DFT results

We ran CCSD(T) (Psi4, jul-cc-pV(D+d)Z) on the decomposition of F3Si–CH2CHF2 by loss of CH2CHF and found that its barrier is 1.345 eV. We ran CCSD(T) at the basis limit on the HF + (H3C)3Si-OH reaction and found that its barrier is 0.968 eV and its reaction energy is -0.518 eV. We ran CCSD(T) (PySCF, jul-cc-pV(D+d)Z) on the reaction of HF with the H2Si unit of an H-terminated Si3O3 ring and found that its barrier is 0.673 eV. We ran CCSD(T) (Psi4, jul-cc-pV(D+d)Z) on the HF + H3Si-OSiH3 reaction and found that its barrier is 0.786 eV and its reaction energy is -0.285 eV. We ran MP2 (Psi4, basis: jun-cc-pV(Q+d)Z) on the decomposition of F3Si–CF2CF3 by loss of C2F4 and found that its barrier is 2.001 eV. When the reaction of F(H3SiO)2Si–OH with HF and H2O is calculated with ωB97M-V (Psi4, basis: jun-cc-pV(Q+d)Z), the barrier is -0.020 eV.